DFT results

formula	method	E_opt of the first trapped electron [eV]	BE [eV]
threefold vacancy beside Ti and Mg in polar HfO2 at Δμ(O) = −4.5 eV	VASP (HSE06 single points, Freysoldt)	3.62	1.94
fourfold-coordinated Cl adjacent to Ti and Si in Y2O3 at Δμ(O) = −4 eV	HSE06	3.57	0.489